CdZnSnGeO6 (R3) by AM05 (remark: doubtful: it includes the strain energy of another functional's geometry) → alloy formation enthalpy from the R3 parent compounds CdZnSn2O6 and CdZnGe2O6 5.399 meV/atom